Calculated properties

[r²SCAN+rVV10] tin monotelluride (space group I4/m, tetragonal): area-averaged γ of the equilibrium crystal shape (ECS) = 0.30 J m⁻², percentage area of the main crystallographic form in the equilibrium habit = 34 %, flatness of the equilibrium crystal habit = 1, elongation of the Wulff shape = 1.37, Wulff shape sphericity Ψ = 0.93, E_f of a 5 nm nanoparticle = -0.144 eV per atom
[r²SCAN] dysprosium aluminate perovskite (remark: 4f moments left out): net magnetization = 0.00 μB/atom
[r²SCAN] Pt2PdSi (space group Cmcm): calculated band gap = 0.00 eV
[r²SCAN] intermetallic FePt4 (space group I4/m, tetragonal): mass density = 18.71 g/cc, energy above the convex hull of competing phases = 66 meV/atom, E_coh per atom = 5.67 eV per atom, D(EF) = 0.99 per eV per atom